Compound & Symmetry & System & Method & Substitution energy E_sub [eV] \\
\hline
niobium carbide (Nb2C) & P-3m1, #164 & substitutional yttrium on the niobium site, 1 in 18 & PBEsol & 1.50 \\